First-principles data

Calculations on the removal of one surface atom as PtI4(g) on clean Pt(111) surface after uptake of 7.5 I atoms/nm² (0.80 nm² cell) with rev-vdW-DF2//r2SCAN+rVV10 (remark: not checked against measurements; a rebuilt layer, which a real surface needn't reach; an upper bound) yield a removal energy (at the easiest site found, with any ligands taken from the surface) of 4.96 eV.
With RPBE//r2SCAN+rVV10, we obtain for the removal of one surface atom as AlF3(g) on rearranged form of amorphous Al2O3 with OH, after adsorbing 3.6 HF per nm² (1.11 nm² cell) (remark: not checked against measurements; a rebuilt layer, which a real surface needn't reach; an upper bound; one patch of a glass that a learned potential made) a removal energy (at the easiest site found, with any ligands taken from the surface) of 4.03 eV.